First-principles data

Within TPSS, ZrHfSiGe (space group Pmmm) (keeping the ZrTiSiGe lattice) is found to have a density of states within about 0.2 eV of the Fermi energy of 0.415 states/eV per atom and a Fermi velocity averaged over the Fermi surface of 4.257 10⁵ m/s. Within PBE, vanadium niobium sulfide (VNbS4) (space group Cmmm) is found to have a density of states within about 0.2 eV of the Fermi energy of 0.705 states/eV per atom, an electron spin polarization in an energy window around EF of 24.68 % and a largest atomic spin magnetic moment of 0.846 μ_B.